PBEsol on r2SCAN+rVV10 geometries predicts that a free-standing (001) film of 6 cation layers cut from polar orthorhombic (Pca21) ZrO2 (polar axis c, 1×2 cell, with 1 × (OH⁻ added on the positive face and H⁺ added on the negative face) per 53 Å² cell) (remark: not checked against measurements; includes the effect of the field from its faces' net charge) has a surface excess energy per unit area relative to the parent crystal and gaseous H₂O at 0 K, averaged over both sides of 1.356 J/m2 and an E_rel w.r.t. monoclinic P21/c bulk and H₂O(g) at 0 K of 428.8 meV per cation.
DD-r2SCAN predicts that Mg on In's site next to a vacancy of O in bixbyite In2O3 [Ia-3] (in its lowest form at each charge) (remark: the supercell may bias an open shell's anisotropy; not checked against measurements) has a minimum dE_f/dε over defect orientations for biaxial tensile strain in the (001) plane, q = +2, EF at the VBM of -21 meV/%, a largest (most positive) strain derivative of the formation energy among defect orientations, (001) biaxial tension, charge state +2, Fermi level at the valence band maximum of 37 meV/%, a rate of change of the formation energy with uniaxial-stress tensile strain along [110], q = +2, Fermi energy at the valence band edge, lowest value over orientations of -41 meV/% and a maximum strain derivative of the defect formation energy over orientations, uniaxial tension along [110], charge state +2, Fermi level at the VBM of 32 meV/%.
PBE0-D3(BJ) gives the gas-phase reaction TaF2Cl3 → TaF2Cl2 + Cl a Ta-Cl internuclear distance to the outgoing ligand in the undissociated reactant of 2.264 Å, a total Wiberg-Mayer bond order to the dissociating ligand of 1.05, a relaxed force constant of the breaking bond of 262 N/m, a Bader charge of the leaving ligand in the reactant of -0.51 e and a vertical electronic dissociation energy (unrelaxed fragments) of 458 kJ/mol.
PBEsol (partly with r2SCAN force constants) + T-matrix and Boltzmann transport predicts that F on the P site in zinc blende InP [F4̄3m] (neutral, off-site F, vacancy–interstitial-like, defect concentration 1×10²⁰ cm⁻³) (remark: the same calculation in r2SCAN missed its lab check; rough, as an atom is too loosely held to be harmonic) has a loss of lattice thermal conductivity (LTC) at room temperature of 76 % and a 300 K thermal resistivity rise due to defects of 61 m K/kW.
r2SCAN predicts that a Ga atom (bonded to 4 O; 3.59 Å from the defect) at interstitial H (charge -1; as H on metal; nearest metals Zn at 1.6 Å, Ga at 1.9 Å, Zn at 2.3 Å, Ga at 2.8 Å and Ga at 3.0 Å) in amorphous phase of In-Ga-Zn-O with 2:3:1 cation stoichiometry (remark: not checked against measurements; a learned potential made the glass; usually not the lowest form at this charge; without the cell's charged background, about 0.2 eV higher per unit of positive charge; with the core hole its sign may differ) has an initial-state contribution to the Ga 1s binding energy shift from the average over Ga atoms in the defect-free film of -0.18 eV and a defect-induced initial-state shift in the Ga 1s binding energy of the same atom of -0.09 eV.
optB88-vdW predicts that MgCp2 adsorbed on bare C54-TiSi2(001) (molecular adsorption, coverage 0.64 nm⁻²) (remark: not checked against measurements; partly dissociated, with a bond stretched by over 18%; the thin slab distorts; the surface is metastable, as it has a lower form) has a ΔE_ads (negative means binding) of -1.57 eV.
r2SCAN-D4/SMD//B3LYP-D4 gives Si–Si bond scission by aqueous HF₂⁻ in SiH₂(OH)-Si(SiH₃)(GeH₃)₂ (SiGe cluster model) (extra explicit waters: 3, etchant: 1 M, mechanism: associative) (remark: this method missed its lab check) a Δ‡G at 25 °C (greatest increase from the reactants or any preceding local minimum) of 44.9 kJ/mol and a lg(k/s⁻¹) per bond from Eyring theory at 25 °C and c(etchant) = 1 mol/L of 4.9.
a collision-limit estimate on ωB97M-V//PBE0-D3(BJ) gives the gas-phase reaction RhCp(CO)(N2) → RhCp(CO) + N2 (remark: not checked against measurements; a ground state's spin is unsure) a log10 of the upper limit to the high-pressure-limit rate constant (s⁻¹) at 200 °C of 7.4, a log10 of the upper limit to the high-pressure-limit rate constant (s⁻¹) at 300 °C of 9.2 and a log10 of the upper limit to the high-pressure-limit rate constant (s⁻¹) at 400 °C of 10.4.
optB88-vdW//r2SCAN+rVV10 predicts that the reaction [C4H9O3P]H* + Ru(EtCp)(dmpd) → [C4H9O3P]Ru(EtCp)* + Hdmpd (Ru(EtCp)(dmpd) = (2,4-dimethylpentadienyl)(ethylcyclopentadienyl)ruthenium) at a full inhibitor layer of butylphosphonic acid (bound by BuPO3H2 → PC4H10O3* + ½ H2; 5.6 per nm²) on pristine (100) surface of TiN (surface cell area 1.78 nm²) (remark: not checked against measurements; from a constrained structure, not a true saddle; its electronic state is in doubt) has an activation energy Ea referenced to the adsorbed state of 8.81 eV.
transition-state theory on HSE06-D3(BJ)//r2SCAN+rVV10 predicts that the reaction O-[C5H15N2Si]* + MoO2Cl2 → O-MoOCl2(O[C5H15N2Si])* at a full inhibitor layer of tris(dimethylamino)(methyl)silane (bound by SiMe(NMe2)3 + H* → SiC5H15N2* + C2H7N; 1.8 per nm²) on a-Al₂O₃ with an OH site density of 7.2 sites/nm² (1.11 nm² slab cell, gas phase at 10 Pa) (remark: not checked against measurements; one patch of a glass that a learned potential made; other bonds change too; the product can fall back, so it assumes a further step that takes 1 s; the slab has a lower form; with estimated vibrations) has a log10 of the net turnover frequency in s⁻¹ at 250 °C, neglecting competing reactions of -6.7, a log10 of the net turnover frequency in s⁻¹ at 400 °C, neglecting competing reactions of -8.4 and a log10 of the net turnover frequency in s⁻¹ at 550 °C, neglecting competing reactions of -9.4.
PBEsol + Landauer transport gives the hcp Zr (314̄1) twin boundary (remark: the same calculation in r2SCAN missed its lab check; a lower structure may exist; may depend on the cell's size) an area-specific resistance of 2.88 fΩ m², an average electron reflection coefficient of 59.8 % and a conductance per area from the Landauer formula of 0.2073 ×10¹⁵ S/m².
rev-vdW-DF2 predicts that *HCO → *CH + *O on Mo₃Si(110) (Si-terminated) (remark: this method missed its lab check) has a forward barrier Ea,fwd, referenced to the adsorbed reactant of 0.38 eV.
PBEsol predicts that As on the In site in GaInZnO₄ [R3m] (ordered structure, +2 charge state) (remark: its small supercell probably lowers the symmetry) has an As self-force constant along the softest principal axis of 21.6 eV/Å², an on-site IFC of As (intermediate axis) of 27.1 eV/Å² and an on-site force constant of As along the stiffest direction of 27.2 eV/Å².
PBEsol on HSE06 geometries predicts that a complex of Fe on the Ga site and a H interstitial in β-Ga₂O₃ (charge +1, spin 5/2, on the Ga site with 6 O at a mean 2.00 Å, about Cs symmetry, nucleus: Fe with 6 O at 1.92 to 2.16 Å, part of the defect and with the most spin) (remark: transition-metal guests' couplings missed their lab check; the orbital term is left out, and may be large) has a ⁵⁷Fe isotropic HFC constant of -15.6 MHz and an anisotropic ⁵⁷Fe hyperfine coupling constant b (A∥ = a + 2b) of -0.21 MHz.
RPBE ΔSCF on r2SCAN+rVV10 geometries gives a Si atom (in C6H15NSi; bonded to H and N, and to N and 3 Ta of the surface) of reacted SiH3(NiPr2) (split into C6H16NSi (on N and Ta) and H (on Ta)) on bare cubic TaN(100), distorted (coverage 0.65 per nm²) (remark: not checked against measurements; the thin slab distorts; the surface is metastable, as it has a lower form; the slab is probably too thin, so it may be 0.4 eV off; other products may be lower) a Si 2p3/2 binding energy plus the adsorbate-free surface's work function, minus the 2p3/2 binding energy of Si bonded to 3 H and N in gaseous SiH₃(NiPr₂) of -2.56 eV.
optB88-vdW//r2SCAN+rVV10 predicts that an inhibitor layer of benzoic acid (bound by PhCOOH + OH* → C7H5O2* + H2O) on methylated a-SiO₂ representing SiOCH, with surface densities of 2.8 nm⁻² for Si-CH₃ and 1.4 nm⁻² for OH (surface cell area 1.45 nm²) (remark: r2SCAN+rVV10 missed its lab check on layers' densities and losses; another form might fill its gaps; one patch of a glass that a learned potential made; the slab may have a lower form; this layer may not form) has a differential adsorption reaction energy per molecule, 0 → 0.7 molecules/nm² (negative = exothermic) of -0.20 eV and a differential adsorption reaction energy per molecule, 0.7 → 1.4 molecules/nm² (negative = exothermic) of 0.80 eV.
LAK on r2SCAN geometries gives an O atom (bonded to 3 Ga; 2.96 Å from the defect) at an O vacancy (charge 0; the missing O was bonded to 1 In and 2 Ga; nearest metals Ga at 1.3 Å, Ga at 1.6 Å, In at 2.2 Å, In at 3.4 Å and Ga at 3.4 Å) in amorphous phase of In-Ga-Zn-O with 1:4:1 cation stoichiometry (remark: such values missed their lab check; a learned potential made the glass) a ¹⁷O C_Q of 5.59 MHz.
r2SCAN predicts that an O atom (bonded to 2 In and 2 Zn; 2.72 Å from the defect) at an O vacancy (charge +2; the missing O was bonded to 2 In, 1 Ga and 1 Zn; nearest metals Ga at 2.1 Å, Zn at 2.4 Å, In at 2.4 Å, In at 2.6 Å and Ga at 3.2 Å) in amorphous In-Ga-Zn oxide (In:Ga:Zn = 2:1:2) (remark: such values missed their lab check; a learned potential made the glass) has a ¹⁷O C_Q of -2.29 MHz and a η (EFG) of 0.80.
r2SCAN+rVV10 predicts that the reaction GeH2(g) → GeH2* (addition to dangling bonds; the Ge atom bridges the two sites) at the two atoms of one dimer (bare Si and bare Si) on Cl-terminated Si(001)-2×1 (except at the reaction site) (cell area 2.36 nm²) (remark: its k-points omit Γ, so the gap may be too wide) has an ε_HOMO of the starting slab relative to the vacuum level of -6.07 eV and a vacuum-aligned lowest empty level of the slab before the surface reaction of -4.90 eV.
r2SCAN gives layered hexagonal AlN co-doped with 4.17 cat% Li and 8.33 cat% Ti, held flat (0 GPa, Al₄₂Ti₄Li₂N₄₈ quasirandom supercell, single configuration) (remark: not checked against measurements) an a-axis lattice parameter of 3.317 Å and a c of 4.146 Å.
PBEsol gives wurtzite-type AlN with magnesium substituted on 25% and tantalum on 12.5% of the cation sites ((0001) film, εxx = εyy = +3%, single SQS cell (Al₃₀Mg₁₂Ta₆N₄₈), single ferroelectric domain) (remark: not checked against measurements) a piezoelectric coefficient e31 of -0.52 C/m2, a piezoelectric coefficient e15 of -0.09 C/m2 and an e31,eff of a substrate-clamped thin film of -4.82 C/m2.
ωB97M-V/SMD//B3LYP-D4 gives the wet-etch step in which aqueous H₃O⁺ hydrolyzes the Si-C bond of a Si(OH)₃-CH₂SiH₃ cluster representing SiC or SiCO (1 further explicit water, etchant at 1 mol/L, dissociative path) (remark: this method missed its lab check; no saddle was found, so a constrained structure stands in for it; with so few waters the separated reactants lie too high, so the etchant seems too reactive) a Gibbs energy of the second transition state relative to the separated reactants (Si-C breaks, 25 °C) of 141.6 kJ/mol and a ΔG‡ for Si-O bond formation via TS3 measured from the separated reactants at 25 °C of 117.8 kJ/mol.
r2SCAN gives a complex of Al on the Ge site and a H interstitial in rutile GeO₂ [P4₂/mnm] (charge 0, atom: Al with 6 O at 1.82 to 1.99 Å, part of the defect) a ground-state partial charge on aluminum from Bader analysis of 2.53 e.
DD-RSH-CAM predicts that Cr on the Te site in α-TeO₂ [P4₁2₁2] (remark: this method missed its lab check on levels) has a ZPL energy for hole capture by the -2 charge state of 3.09 eV, a reorganisation energy λ for hole capture by a centre of charge -2 of 1.53 eV, a mean phonon energy Eph for capture of a hole by the -2 charge state of 63 meV, a HR factor S, lower limit (h⁺ capture, charge state -2) of 24.5, a classical activation energy for non-radiative capture of a hole by the defect with charge -2 of 0.40 eV and a PL band maximum ħω_max for radiative capture of a VBM hole in charge state -2 of 1.56 eV.